{"formula": "HfRu2FeC", "sg": "P4/mmm", "case": "neutral Hf vacancy, 30-atom cell", "xc": "HSE06", "density of states within about 0.4 eV of the Fermi level [states/eV per atom]": 0.303, "spin polarisation near the Fermi level [%]": -35.76, "net spin moment of the cell [μB]": 16.21, "largest spin moment on one atom [μB]": 2.545}
{"formula": "CuLaNi4", "sg": "P-6m2", "case": "silver substitutional on copper, 1-in-6 replacement", "xc": "r²SCAN", "remark": "doubtful: two programs disagree under PBEsol", "net spin moment of the cell [μB]": 6.39}
{"formula": "Sc3RhCu2", "sg": "P-3m1", "case": "(10-10) surface, 7.8 Å film", "xc": "HSE06", "remark": "doubtful: it includes the strain energy of another functional's geometry", "surface energy [J/m2]": 1.63}
{"formula": "Ba2Se4Ti", "sg": "P21/m", "case": "neutral interstitial oxygen atom, 28 atoms per supercell, pure elements as reference", "xc": "r²SCAN+D3(BJ)-ATM", "remark": "doubtful: it includes the strain energy of another functional's geometry", "defect formation energy [eV]": -1.31}